{"formula": "Ca3VN3 (calcium vanadium nitride)", "sg": "Cmcm, orthorhombic", "xc": "LAK", "computed smallest direct gap [eV]": 1.269}
{"formula": "wurtzite GaP", "sg": "P63mc, hexagonal", "xc": "MS2", "lowest optical phonon at the zone centre (negative if imaginary) [cm⁻¹]": 76.12}
{"formula": "Pd3PtGe2Ga2", "sg": "Pm", "case": "on the lattice of Pd3PtGe2Si2", "xc": "PBEsol", "mean distance to the nearest neighbour [Å]": 2.480, "mean distance from the Ga site to its 8 nearest neighbours [Å]": 2.626}
{"formula": "InAlS3 (indium aluminum sulfide)", "sg": "R3c, rhombohedral", "xc": "PBE0@PBE", "computed band gap [eV]": 3.01}
{"formula": "MgGeO2", "sg": "P4/nmm, tetragonal", "xc": "PBE", "mean electron mass [m_e]": 0.45}
{"formula": "ordered In0.25Al0.75P0.5As0.5", "sg": "Pmm2, orthorhombic", "case": "ε = +1.6% along [100], all other strain components zero", "xc": "GLLB-SC", "mean electron mass [m_e]": 0.32}
{"formula": "AlB5P6", "sg": "Amm2, orthorhombic", "xc": "r²SCAN+rVV10", "remark": "doubtful: it includes the strain energy of another functional's geometry", "energy of formation [eV/atom]": 0.06}
{"formula": "ordered TiSn0.5Ge0.5O4", "sg": "Cmm2, orthorhombic", "xc": "PBEsol", "hole mass (harmonic mean over directions) [m_e]": 1.626}